DFT results

Q: What does LAK on r²SCAN geometries give for an O atom (bonded to 2 In and 1 Ga; 3.67 Å from the defect) at an O vacancy holding one H (charge +1; as H on metal; the missing O was bonded to 3 In and 1 Zn; nearest metals In at 1.9 Å, In at 2.5 Å, Zn at 2.6 Å, In at 2.7 Å and In at 3.3 Å) in amorphous indium gallium zinc oxide with an atomic ratio of In:Ga:Zn = 2:1:1 (remark: such values missed their lab check; a learned potential made the glass; includes a lasting rearrangement of the glass)?
A: The C_Q(¹⁷O) is 4.51 MHz.

Task: estimate the HSE06 hybrid DFT result for a V_In-Si_Ga pair in IGZO (InGaZnO4) (P2/m) (Ga and Zn ordered in rows, charge -1, spin 1/2, on the In site with 6 O at a mean 2.19 Å, about C1 symmetry, nucleus: Ga with 5 O at 1.87 to 2.15 Å, 4.79 Å from the atom with the most spin) (remark: the isotropic part lacks core polarization).
Answer: Fermi contact term for ⁶⁹Ga -3.65 MHz and axial hyperfine coupling constant b of ⁶⁹Ga (with A∥ = a + 2b) 0.23 MHz

Task: estimate the r²SCAN+rVV10 result for the reaction O-H* + RuCpEt(CO)2 → O-RuEt(CO)2* + CpH (RuCpEt(CO)2 = dicarbonyl(cyclopentadienyl)(ethyl)ruthenium) at a full inhibitor layer of bis(dimethylamino)dimethylsilane (bound by SiMe2(NMe2)2 + H* → SiC4H12N* + C2H7N; 0.7 per nm²) on methylated a-SiO2 representing SiOCH, with surface densities of 2.8 nm⁻² for Si-CH3 and 1.4 nm⁻² for OH (slab cell with a surface area of 1.45 nm²) (remark: one patch of a glass that a learned potential made; the slab may have a lower form).
Answer: qB(reacting O, TS) from Bader charge analysis -1.44 e, qB(reacting H, TS) from Bader charge analysis 0.40 e, qB(reacting Ru, TS) from Bader charge analysis 0.97 e and qB(reacting C, TS) from Bader charge analysis -0.17 e

Task: estimate the PBEsol ΔSCF on r²SCAN geometries result for V_Hf in zircon-type hafnium silicate (charge -2, atom: O with 1 O at 1.49 Å and 1 Si at 1.70 Å, 1.9 Å from the defect) (remark: such values missed their lab check; less sure, as charge may have moved towards the hole).
Answer: binding-energy shift of the O 1s photoemission peak from its position in the defect-free material 1.13 eV

Q: What does r2SCAN meta-GGA give for interstitial H near the interface of amorphous Al2O3 on amorphous In3GaZn2O8 (3.3 Å into the amorphous In3GaZn2O8 from interface 2, bonded to 1 O at charge +1, bonded to 1 In + 1 Zn at charge -1, Fermi level at the VBM of amorphous In3GaZn2O8, against H2 molecules) (remark: one site in one model; not checked against measurements)?
A: The ΔHf (q = +1) is -1.73 eV and the ΔHf (q = -1) is 2.06 eV.

Task: estimate the PBE0-D3(BJ)//ωB97X-D3(BJ) result for the gas-phase dissociation SiH2F(NsBu2) → SiH2F + NsBu2 (remark: not checked against measurements).
Answer: bond dissociation energy at 0 K 3.96 eV

Q: What does one-shot HSE06 on r²SCAN+rVV10 orbitals and geometries give for the 6-cation-layer free-standing (100) slab of C2/m θ-Al2O3 (Miller indices referred to a 11.8 × 2.9 × 5.6 Å cell, under -2% biaxial strain, clean surfaces) (remark: not checked against measurements; the k-mesh can miss a band edge)?
A: The two-surface average ionization energy (IE) is 8.09 eV, the depth of the conduction band minimum below the vacuum level, averaged over both faces is 1.66 eV and the calculated band gap (counting any surface states) is 6.4 eV.

Q: What does r²SCAN-D4//PBE0-D3(BJ) give for the gas-phase reaction Ga(OH)3 → Ga(OH)2 + OH (remark: not checked against measurements)?
A: The bond dissociation enthalpy at 298 K is 405.2 kJ/mol.

Q: What does r²SCAN+rVV10 give for a coherent epitaxial Cu film on Os(0001) (1 atomic layer)?
A: The vacuum level relative to the Fermi level is 4.71 eV, the nearest-neighbor distance from the first layer to substrate Os is 2.61 Å, the Bader partial charge per atom in the first layer is 0.03 e, the magnitude of the Hirshfeld spin moment per top-layer atom is 0.00 Bohr magnetons and the εd − EF (top layer) is -2.51 eV.

Q: What does r²SCAN+rVV10 give for TiO2:Ga,Mo (rutile, 2 Ga_Ti + 1 Mo_Ti in 8 f.u.) (most stable arrangement identified, unstressed, Imm2 (No. 44), ideal rutile frame with a ≤ b) (remark: not checked against measurements)?
A: The unit cell parameter a is 4.593 Å, the length of lattice vector b is 4.593 Å, the c-axis lattice constant is 2.966 Å, the Vf.u. is 31.27 Å^3 and the largest cell-angle deviation Δθ_max from 90° is 1.6 deg.

Task: estimate the rev-vdW-DF2 result for a lone Co atom on otherwise adsorbate-free θ-TaN(0001) with Ta as the outermost layer (remark: the same calculation in r2SCAN+rVV10 missed its lab check on metal adatoms; functionals disagree on its spin).
Answer: Eb of the adatom relative to the free atom (negative = bound) -5.165 eV

Task: estimate the ωB97M-V/SMD//B3LYP-D4 with 12 explicit outer waters result for the aqueous equilibrium [Cu(NO3)(H2O)3] ⇌ [Cu(NO3)(OH)(H2O)]⁻ + H2O + H⁺ (ligand, in any protonation state: nitrate) (remark: this method missed its lab check; the method's mean absolute error on like measurements is 1.6 log units).
Answer: acidity constant pK_a at 25 °C 10.1 and standard free energy of reaction (ΔG°_r, 25 °C) 57.4 kJ/mol

Task: estimate the optB88-vdW//rev-vdW-DF2 result for the reaction SiI* + H* → HI* + Si* on Ru/Si-terminated CsCl-type RuSi(110) (remark: not checked against measurements).
Answer: ΔE of reaction with adsorbates at infinite separation 1.19 eV

Q: What does DD-r²SCAN give for F_O in quartz-type germanium dioxide (most stable configuration of each charge state) (remark: not checked against measurements)?
A: The relaxation volume in charge state +1 with the Fermi level at the valence band maximum is -1.1 Å^3, the relaxation volume in charge state +1 with the Fermi level at the conduction band minimum is 6.5 Å^3, the strain derivative of the defect formation energy, dE_f/dε, for biaxial tension in the (001) plane, q = +1, EF at the VBM is 9 meV/%, the minimum ∂E_form/∂ε over orientations, uniaxial tension along [100] with lateral relaxation, charge state +1, Fermi level at Ev is -7 meV/% and the strain coefficient of the formation energy (tension positive) for uniaxial loading along [100] with free lateral relaxation, most positive over orientations, charge +1, Fermi level at EV is 11 meV/%.

Task: estimate the rev-vdW-DF2 result for the sublimation of 1/2 mol of solid Re2(CO)10 to give 1 mol of gaseous ReC5O5 (C2/c phase, molecular solid, 2 formula units in each primitive cell) (remark: this method missed its lab check on differences between like compounds; this functional's sublimation energies depend on the pseudopotentials).
Answer: static-lattice sublimation energy 158.0 kJ/mol and enthalpy of sublimation at 298 K 152.0 kJ/mol

Q: What does r²SCAN on HSE06 geometries give for Co_Hf in monoclinic hafnium oxide (P21/c) (charge -1, spin 2, about C1 symmetry, nucleus: Co with 5 O at 1.92 to 2.26 Å, part of the defect and with the most spin) (remark: transition-metal guests' couplings missed their lab check; the orbital term is left out, and may be large; in a test radical the isotropic part was over 25% off the all-electron value)?
A: The A_iso(⁵⁹Co) is -141 MHz and the anisotropic ⁵⁹Co hyperfine parameter b (A∥ = a + 2b) is 36.9 MHz.